DFT results

At the LAK on r2SCAN geometries level, the P63mc phase of GaN incorporating 1.2×10²¹ Zn atoms per cm³ in place of 2.78% of its Ga atoms (periodic array of neutral dopants, at the undoped r2SCAN lattice, no spin-orbit coupling) (remark: not checked against measurements) shows a hole–dopant scattering potential (rms matrix element × cell volume) for states 0.61 Å⁻¹ apart and 0.17 eV from the band edge of 56 eV Å³. At the RPBE//rev-vdW-DF2 level, the reaction cyclo[CH(SiCl2)CHCHCHCH]* → (Cp)* + SiCl2* on Ni/Si-terminated NiSi(010) (axes b < a < c) (remark: not checked against measurements) shows a ΔE_rxn (species adsorbed separately) of -0.34 eV.